DFT results

an isolated pair of neutral Ti and Hg atoms, lowest electronic state found, classical scattering by the repulsive part of the potential, Ti striking Hg at rest, by laboratory energy by scalar-relativistic r²SCAN (remark: not checked against measurements) -> S_n at 124 eV 178 eV Å², S_n at 372 eV 331 eV Å², S_n at 1239 eV 613 eV Å², S_n at 3716 eV 986 eV Å²
isolated neutral Ne–Bi diatomic system, lowest electronic state found, classical scattering by the repulsive part of the potential, Bi striking Ne at rest, by laboratory energy by scalar-relativistic r²SCAN (remark: not checked against measurements) -> S_n at 1136 eV 694 eV Å², S_n at 3407 eV 1270 eV Å², S_n at 11356 eV 2140 eV Å², S_n at 34068 eV 3160 eV Å²
an isolated pair of neutral P and Hg atoms, lowest electronic state found, classical scattering by the repulsive part of the potential, P striking Hg at rest, by laboratory energy by scalar-relativistic r²SCAN (remark: not checked against measurements) -> S_n at 115 eV 111 eV Å², S_n at 346 eV 209 eV Å², S_n at 1154 eV 374 eV Å², S_n at 3463 eV 567 eV Å²
an isolated pair of neutral Ru and Lu atoms, lowest electronic state found, classical scattering by the repulsive part of the potential, Lu striking Ru at rest, by laboratory energy by scalar-relativistic r²SCAN (remark: not checked against measurements) -> S_n at 273 eV 579 eV Å², S_n at 819 eV 1190 eV Å², S_n at 2731 eV 2370 eV Å², S_n at 8193 eV 4040 eV Å²
isolated neutral Ni–Ru diatomic system, lowest electronic state found, classical scattering by the repulsive part of the potential, Ni striking Ru at rest, by laboratory energy by scalar-relativistic r²SCAN (remark: not checked against measurements) -> S_n at 158 eV 275 eV Å², S_n at 474 eV 532 eV Å², S_n at 1581 eV 1010 eV Å², S_n at 4742 eV 1660 eV Å²
isolated neutral Sb–Xe diatomic system, lowest electronic state found, classical scattering by the repulsive part of the potential, Sb striking Xe at rest, by laboratory energy by scalar-relativistic r²SCAN (remark: not checked against measurements) -> S_n at 193 eV 599 eV Å², S_n at 578 eV 1110 eV Å², S_n at 1927 eV 2080 eV Å², S_n at 5782 eV 3300 eV Å²
an isolated pair of neutral B and N atoms, lowest electronic state found, classical scattering by the repulsive part of the potential, B striking N at rest, by laboratory energy by scalar-relativistic r²SCAN (remark: not checked against measurements) -> S_n at 177 eV 97.5 eV Å², S_n at 532 eV 131 eV Å², S_n at 1772 eV 152 eV Å², S_n at 5315 eV 144 eV Å²
isolated neutral Nb–Au diatomic system, lowest electronic state found, classical scattering by the repulsive part of the potential, Au striking Nb at rest, by laboratory energy by scalar-relativistic r²SCAN (remark: not checked against measurements) -> S_n at 312 eV 700 eV Å², S_n at 936 eV 1390 eV Å², S_n at 3120 eV 2730 eV Å², S_n at 9360 eV 4560 eV Å²
an isolated pair of neutral In and Bi atoms, lowest electronic state found, classical scattering by the repulsive part of the potential, In striking Bi at rest, by laboratory energy by scalar-relativistic r²SCAN (remark: not checked against measurements) -> S_n at 155 eV 418 eV Å², S_n at 465 eV 835 eV Å², S_n at 1549 eV 1630 eV Å², S_n at 4648 eV 2730 eV Å²
an isolated pair of neutral Ir and Tl atoms, lowest electronic state found, classical scattering by the repulsive part of the potential, Ir striking Tl at rest, by laboratory energy by scalar-relativistic r²SCAN (remark: not checked against measurements) -> S_n at 194 eV 576 eV Å², S_n at 582 eV 1150 eV Å², S_n at 1940 eV 2270 eV Å², S_n at 5821 eV 3960 eV Å²
isolated neutral O–Mo diatomic system, lowest electronic state found, classical scattering by the repulsive part of the potential, O striking Mo at rest, by laboratory energy by scalar-relativistic r²SCAN (remark: not checked against measurements) -> S_n at 117 eV 71.2 eV Å², S_n at 350 eV 134 eV Å², S_n at 1167 eV 228 eV Å², S_n at 3500 eV 308 eV Å²
isolated neutral Ni–Pd diatomic system, lowest electronic state found, classical scattering by the repulsive part of the potential, Ni striking Pd at rest, by laboratory energy by scalar-relativistic r²SCAN (remark: not checked against measurements) -> S_n at 155 eV 282 eV Å², S_n at 465 eV 536 eV Å², S_n at 1552 eV 996 eV Å², S_n at 4655 eV 1640 eV Å²